Calculated properties

thermal ALD of Ni2Al3 on Al-terminated Ni2Al3(10-11) from Ni(tmeda)Cl2, then Al(CH3)2Cl, then H2, doses: 10 Pa for 2 s then 100 Pa for 10 s then 100 Pa for 10 s, with 5 s purges, tmeda: tetramethylethylenediamine; a mean-field microkinetic model on r2SCAN+rVV10//rev-vdW-DF2 (worse than guessing on published processes) (remark: this model missed its lab check; the precursor already loosens a ligand as it lands; the model has no sink for the precursor's carbon, so any that stays limits growth; the precursor may be bound too weakly, as this method favours another spin; the cycles deposit an excess of the co-reactant's metal, off the film's composition, with solid C favoured; the co-reactant alone keeps depositing its own metal); net Al loading per cycle at T = 400 °C: 68 atoms/nm²; net Ni loading per cycle at T = 400 °C: 1.6 atoms/nm²
thermal ALD of CuAl2 on Al/Cu-terminated θ-CuAl2(101) from [Cu(Me-amd)]2, then Al(CH3)3, doses: 10 Pa for 2 s then 100 Pa for 10 s, with 5 s purges, Me-amd: N,N'-dimethylacetamidinate; a mean-field microkinetic model on optB88-vdW//rev-vdW-DF2 (worse than guessing on published processes) (remark: this model missed its lab check; growth from the precursor alone may be false; the precursor already loosens a ligand as it lands; the model has no sink for the precursor's carbon, so any that stays limits growth; saturation is unsure, as dense layers rebuild the surface; growth, off the film's composition, with solid C favoured; the co-reactant alone keeps depositing its own metal); net Al loading per cycle at T = 300 °C: 0.75 atoms/nm²; net Cu loading per cycle at T = 300 °C: 2.3 atoms/nm²
RuAl thermal ALD on Al/Ru-terminated RuAl(110) using RuH2(PF3)4 followed by Al(CH3CH(CH2)CH3)3, doses: 10 Pa for 2 s then 100 Pa for 10 s, with 5 s purges; a mean-field microkinetic model on optB88-vdW//rev-vdW-DF2 (worse than guessing on published processes) (remark: this model missed its lab check; growth from the precursor alone may be false; no growth of RuAl, with solid AlF3 favoured; that may be false, as this functional puts deposition too far uphill; the precursor alone deposits more if its residues can form a compound); net Al loading per cycle at T = 100 °C: 0.00 atoms/nm²; net Ru loading per cycle at T = 100 °C: 0.032 atoms/nm²
thermal ALD of CuAl on Al/Cu-terminated η2-CuAl(001) (axes b < c < a) from [CuCl]3, then AlH3(N(CH3)3), doses: 10 Pa for 2 s then 100 Pa for 10 s, with 5 s purges; a mean-field microkinetic model on RPBE//rev-vdW-DF2 (worse than guessing on published processes) (remark: this model missed its lab check; growth may be false or begin too cold, as the functionals may put it too far downhill; growth from the precursor alone may be false; saturation is unsure, as dense layers rebuild the surface; unlimited, CVD-like growth from an endless supply of gas, off the film's composition; the amount may depend on the film's assumed reach; the co-reactant alone keeps depositing its own metal); net Al loading per cycle at T = 100 °C: 800 atoms/nm²; net Cu loading per cycle at T = 100 °C: 40 atoms/nm²; net Al loading per cycle at T = 200 °C: 120000 atoms/nm²; net Cu loading per cycle at T = 200 °C: 69 atoms/nm²; net Al loading per cycle at T = 300 °C: 1.7e+06 atoms/nm²; net Cu loading per cycle at T = 300 °C: 68 atoms/nm²